[LDA] SnTi₃(100) surface (I4/mmm, #139), thickness t = 6.0 Å: DOS near E_F (about ±0.2 eV) = 1.431 states/eV per atom
[r²SCAN] Ir₂Si₂Sr(100) surface (I4/mmm, #139), thickness t = 8.2 Å: DOS near E_F (about ±0.2 eV) = 0.354 states/eV per atom
[HSE12s] Co₄Ni₈Pt(100) surface (C2/m, #12), thickness t = 7.8 Å: DOS near E_F (about ±0.2 eV) = 0.221 states/eV per atom, spin polarisation in the vicinity of the Fermi level = 10.29 %
[r²SCAN] Hf₅N₄ (I4/m, #87): DOS near E_F (about ±0.2 eV) = 0.411 states/eV per atom